Computed values

[DFT (PBEsol)] (010)-oriented Ga3AsBi2 surface (space group Imm2), slab thickness = 13.0 Å: vacuum work function = 4.21 eV
[PET-OMat-S (machine-learned potential)] ordered InAs0.5Sb0.5 (space group P3m1), substitutional tin impurity at the antimony site (Sn(Sb)) (site 1 of 3), site fraction 1/9: substitutional energy = 0.70 eV
[r²SCANh] lanthanum yttrium oxide La3YO6 (space group P3m1), (11-20) face, slab thickness = 7.7 Å: E_vac − E_CBM = 0.76 eV
[PBE+D3] BiSb3Te6, neutral antimony monovacancy (V(Sb)) (site 3 of 3) in a sheet, 20-atom simulation cell, with respect to the elemental phases (remark: doubtful: it includes the strain energy of another functional's geometry): formation enthalpy = 1.89 eV
[r²SCAN+D3(BJ)] cadmium chloride CdCl2 (space group R-3m), 2D sheet, 2-layer slab: E_vac − E_CBM = 4.00 eV
[DFT (PBE)] CdCr2S4 thiospinel, neutral sulfur monovacancy (V(S)), cell size N_atoms = 28: M_tot per cell = 24 Bohr magnetons, largest atomic spin magnetic moment = 2.753 Bohr magnetons
[HSE06 hybrid DFT] hexagonal-diamond Ge (space group P63/mmc), (10-10) surface, 6.9 Å film, hydrogen-capped: E_vac − E_CBM = 3.29 eV
[MACE-MPA-0 (machine-learned potential)] In2GaAs2Sb (space group P3m1), neutral indium monovacancy (V(In)) (site 4 of 4), 36-atom simulation cell, with respect to the elemental phases: formation enthalpy = 1.08 eV
[DFT (PBEsol)] barium nickel arsenide BaNi2As2 (space group C2/m), (001) face, slab thickness = 7.8 Å: mean nearest-neighbor separation = 2.480 Å, slab thickness between the outermost nuclei = 6.626 Å, smallest interatomic separation = 2.286 Å
[DFT (PBEsol)] intermetallic Pd6ZnPb (space group P4/mmm), neutral palladium monovacancy (V(Pd)) (site 2 of 2), 32-atom simulation cell, with respect to the elemental phases: formation enthalpy = 1.17 eV
[HSE06@PBE] Sb2SSeTe (space group Pm), sheet, 1 layer (remark: doubtful): E_vac − E_CBM = 4.17 eV
[DFT-LDA] SnGe3Si8 (space group C2) (remark: doubtful: it relaxed to a cell whose proportions differ from the given one's by over 8%): atomic volume = 21.3 A^3/atom
[PBE+D3] ordered Sb2Te2.5S0.5, 2D sheet: effective mass of electrons = 0.12 m_e
[DFT (PBEsol)] CoB (space group Pnma), (010) surface, 9.1 Å film (remark: doubtful): mean density of states in a window of roughly ±0.2 eV centred on EF = 0.282 states/eV per atom
[DFT-LDA] (10-10)-oriented NiAs-type CrSb surface (space group P63/mmc), slab thickness = 10.4 Å (remark: doubtful: a reported test of magnetic order or of stability may not show what is said of it): spin polarisation of the electronic states near the Fermi level = 43.12 %
[RPBE] Nb3WSi8 (space group Immm), neutral Nb vacancy (site 1 of 2), 36-atom cell: mean density of states in a window of roughly ±0.4 eV centred on EF = 0.375 states/eV per atom
[PET-MAD-S 1.6 (machine-learned potential)] intermetallic RhCuAl4 (space group I422): atomic volume = 15.1 A^3/atom
[GFN1-xTB (tight binding)] ordered Si1.5Ge0.5C (space group P3m1), substitutional antimony impurity at the germanium site (Sb(Ge)), site fraction 1/4: mean density of states in a window of roughly ±0.4 eV centred on EF = 0.178 states/eV per atom
[DFT (PBEsol)] Li2RhGa (space group F-43m), neutral Ga vacancy, 32-atom cell: average outward relaxation of the first-neighbor shell around the defect = -0.141 Å, largest host-atom relaxation distance = 0.411 Å
[PBE0@PBE] Bi3SbSe3Te3 (space group Pm), sheet, 2 layers (remark: doubtful): E_vac − E_CBM = 4.56 eV
[PBE+D3(BJ)] trigonal Se (space group P3221), substitutional iodine (I(Se)), site fraction 1/27: substitutional energy = 0.52 eV
[DFT (PBE)] HfZrSi4 (space group Amm2): unit-cell parameter a = 3.666 Å, b-axis length = 3.696 Å, c lattice constant = 14.71 Å, volumetric mass density = 6.367 g/cc, mean nearest-neighbor separation = 2.578 Å, smallest interatomic separation = 2.418 Å
[DFT (PBE)] (11-20)-oriented ordered In0.6Al0.4As0.8Sb0.2 surface (space group R3m), slab thickness = 4.3 Å: calculated lowest direct band-gap energy E_dir = 1.661 eV
[WC] ordered Ge0.5Sn1.5SiN4 (space group Pm) (remark: doubtful): mh* (harmonic average over directions) = 1.546 m_e